DFT results

Task: estimate the rVV10 result for Ti3Se2Te4 (P-3m1) (on the lattice of Zr3Se2Te4).
Answer: density of states within about 0.2 eV of the Fermi level 0.640 states/eV per atom, shear modulus (Hill average) 11.83 GPa, Young's modulus (Hill average) 27.97 GPa, elastic constant C11 55.30 GPa, elastic constant C12 8.24 GPa and elastic constant C13 5.18 GPa

Task: estimate the PBEsol result for tetragonal AlScMgTe4 (No. 82) (+1% uniaxial strain along [110], other dimensions held).
Answer: calculated band gap 1.29 eV

Task: estimate the r2SCAN result for Cu2Bi2ZrO4SeS (Cmcm).
Answer: volume 15.0 Å³ per atom

Q: What does r2SCAN give for TaAu2 (Cmmm) (on the lattice of TaRh2)?
A: The mean distance to the nearest neighbour is 2.729 Å and the mean distance from the Au site to its 12 nearest neighbours is 2.769 Å.

Q: What does PBEsol give for A-site-ordered perovskite Cu3Cr4YO12?
A: The net magnetic moment is 0.30 μB per atom.

Q: What does WC give for tetragonal ZnHf5 (No. 123)?
A: The formation energy is -0.07 eV per atom.

Q: What does revTPSS give for orthorhombic ordered Ga0.25In0.75N (No. 44)?
A: The calculated band gap is 0.00 eV.

Task: estimate the PBEsol result for monoclinic Ag2CO3 (-1.5% uniaxial strain along [100]) (remark: doubtful).
Answer: hole mass (harmonic mean over directions) 1.059 m_e

Task: estimate the HSE06 result for YVNO (P4/mmm).
Answer: density 5.703 g/cm³, mean distance to the nearest neighbour 2.258 Å, lattice constant a 3.309 Å, lattice constant c 4.516 Å and mean distance from the Y site to its 6 nearest neighbours 2.313 Å

Q: What does HSE06+D3(BJ) give for HfTeSe4 (C2/m)?
A: The formation energy is -0.75 eV per atom.

Q: What does rev-vdW-DF2 give for H2VO3 (C2/c) (no spin)?
A: The volume is 8.0 Å³ per atom.

Task: estimate the PBEsol result for Cu2Co3PtAl2 (Pmmm) (on the lattice of Ir2Co3PtAl2).
Answer: net magnetic moment 0.44 μB per atom

Task: estimate the MS2 result for tetragonal CoRu2MgC (No. 123).
Answer: density of states within about 0.2 eV of the Fermi level 0.556 states/eV per atom

Q: What does MACE-MPA-0 (machine-learned potential) give for monoclinic WZn2O4 (No. 15)?
A: The lowest optical phonon at the zone centre (negative if imaginary) is 69.08 cm⁻¹.

Task: estimate the HSE06 result for orthorhombic Hf4CO (No. 74).
Answer: density of states within about 0.4 eV of the Fermi level 0.464 states/eV per atom and energy relative to the Cmmm structure 77.56 meV/atom

Q: What does HSE06 give for Cu2ZnSiS4 (Pc) (-4.5% biaxial strain in the (001) plane, other dimensions held)?
A: The mean distance to the nearest neighbour is 2.151 Å, the shortest distance from S to its first shell of neighbours is 2.093 Å and the longest distance from S to its first shell of neighbours is 2.297 Å.

Task: estimate the PET-OMat-S (machine-learned potential) result for tetragonal KFe2Se2 (No. 139).
Answer: volume 20.9 Å³ per atom

Q: What does MACE-MPA-0 (machine-learned potential) give for tetragonal CuMn4Ti5 (No. 123)?
A: The formation energy is -0.28 eV per atom.

Q: What does r2SCAN give for trigonal Al2Ti6O (No. 164) (at 6 GPa)?
A: The reflectance at 589 nm is 53.83 %, the refractive index at 589 nm is 3.239, the extinction coefficient at 589 nm is 3.177, the refractive index at 193 nm is 1.448 and the extinction coefficient at 193 nm is 1.848.

Q: What does rev-vdW-DF2 give for Zr2Sn3Se10 (C2/m) (-1.6% uniaxial strain along [010])?
A: The energy relative to the unstrained cell is 2.106 meV/atom and the uniaxial stress, positive in tension is -1.597 GPa.

Task: estimate the PBEsol result for rhombohedral AlBiO3 (-1.2% uniaxial strain along [11-20]) (remark: doubtful).
Answer: hole mass (harmonic mean over directions) 1.550 m_e

Q: What does LDA+U give for ZnGa2SSe3 (P1)?
A: The calculated smallest direct gap is 1.538 eV.

Q: What does OFR2 give for cubic RhMoTi2 (No. 225)?
A: The density of states within about 0.2 eV of the Fermi level is 0.910 states/eV per atom and the mean Fermi velocity is 3.591 10⁵ m/s.

Q: What does LDA give for cubic B4As3N (No. 215)?
A: The bulk modulus is 180 GPa.